- KCl3 (P-1), (001) facet, 7.6 Å slab: GW (G0W0@r2SCAN) calculated min. direct gap 6.959 eV
- PtS2 (R-3m), nanosheet, thickness of 3 layers: TASK calculated min. direct gap 1.806 eV
- Cd3Se2Te (Imm2), (010) facet, 19.8 Å slab: EV93 calculated min. direct gap 1.294 eV
- InAl3PAs3 (R3m), (11-20) surface, 6.1 Å film: HSE06 hybrid DFT calculated min. direct gap 1.112 eV